With PBEsol, we obtain for Hf4Pt4TlInSb2 (I-4) (remark: doubtful) a mean electron mass of 0.73 m_e. Calculations on BaTaSbO6 (P312, #149) with HLE17 yield a median energy of the optical transitions of 8.947 eV. With PBEsol, we obtain for Ti4GaC2O (P-6m2, #187) a volume of 11.5 Å³/atom. Calculations on alpha-carbon tetrafluoride (C2/c, #15) (at a pressure of 2 GPa) with r2SCAN0 yield a calculated band gap of 13.66 eV. Calculations on Ba2Zn2PBiO (Cm, #8) with HSE06 yield a calculated smallest direct gap of 0.802 eV and a hole mass (harmonic mean over directions) of 0.224 m_e. With r2SCAN, we obtain for ordered Hg0.4Zn0.6Se0.8Te0.2 (Imm2, #44) an energy of formation of -0.54 eV/atom. With PBEsol, we obtain for Cr6NiPt (Pm-3, #200) an energy of formation of 0.02 eV/atom. Calculations on Mn6S4SeTe (Cm, #8) (+0.5% [001] uniaxial strain) with HSE06 (remark: not the ground state) yield a largest spin moment on one atom of 4.599 μB, an energy relative to the unstrained cell of 0.090 meV/atom and a uniaxial stress, positive in tension of 0.232 GPa. Calculations on Cd2TeSO8 (P-4m2, #115) (at a pressure of 1 GPa) with HSE06 (remark: doubtful: the cell may not be fully relaxed) yield a calculated band gap of 4.03 eV. With HSE06+D3, we obtain for C8H20AuF6N4P (C2/m, #12) (at a pressure of 2 GPa) (remark: doubtful) a mean electron mass of 1.62 m_e. Calculations on CoPt2Cu3 (Pmmm) with LDA yield a lowest optical phonon at the zone centre (negative if imaginary) of 69.95 cm⁻¹. With LDA (VWN), we obtain for SnPt2S4Se2 (P3m1, #156) a calculated smallest direct gap of 0.881 eV. With HSE06, we obtain for CaLaIr4As4 (P4/mmm, #123) (ε_biax = +4.5% in the (001) plane, all other strains zero) a calculated band gap of 0.00 eV. Calculations on ordered Cd0.25Mg0.75S0.75Se0.25 (Amm2, #38) with PET-MAD-S 1.6 (machine-learned potential) yield a bulk modulus of 56 GPa. With HSE06, we obtain for Ag3In2Sn3 (R-3m) (remark: doubtful: it relaxed to a cell whose proportions differ from the given one's by over 8%) a calculated band gap of 0.00 eV. With r2SCAN+SOC, we obtain for NaPrRuH6 (P4/nmm) a largest spin moment on one atom of 1.879 μB and a largest orbital moment on one atom, in size of 0.572 μB. Calculations on alpha-magnesium sesquicarbide (ε_biax = -2% in the (001) plane) with HSE06 yield a mean electron mass of 0.44 m_e. Calculations on Sn3S2Te (P-3m1, #164) (at the lattice parameters of Pb3S2Te) with WC yield a calculated band gap of 0.00 eV. With vdW-DF-cx, we obtain for Ta2Cu (Fmmm, #69) a density of states within about 0.2 eV of the Fermi level of 0.703 states/eV per atom and a mean Fermi velocity of 4.963 10⁵ m/s. With PBEsol, we obtain for ScSiGeTaO8 (I-4m2) (+0.8% biaxial strain in the (001) plane) a mean electron mass of 1.92 m_e. Calculations on CuMo8 (I4/mmm, #139) (+1% [110] uniaxial strain) with r2SCAN yield a density of states within about 0.2 eV of the Fermi level of 0.736 states/eV per atom, an energy relative to the unstrained cell of 0.955 meV/atom and a uniaxial stress, positive in tension of 2.043 GPa. Calculations on ThZrTiO6 (Cm, #8) (-0.8% [100] uniaxial strain) with r2SCAN (remark: doubtful) yield a mean electron mass of 3.79 m_e. With HSE06, we obtain for LiZn2GaO4 (I-42m, #121) a calculated smallest direct gap of 3.567 eV. Calculations on Fe2Co5Ni5 (C2/m, #12) (ε_biax = +1% in the (010) plane) with PET-OMat-S (machine-learned potential) yield an energy relative to the unstrained cell of 1.524 meV/atom and a mean in-plane stress, positive in tension of 2.133 GPa.